Computed values

Calculations on HCdOF in Pmn2_1, No. 31 with LDA yield a heat of formation of -1.70 eV atom⁻¹.

With HSE, we obtain for CaGe3 in I4/mmm (remark: doubtful: it includes the strain energy of another functional's geometry) a heat of formation of -0.21 eV atom⁻¹.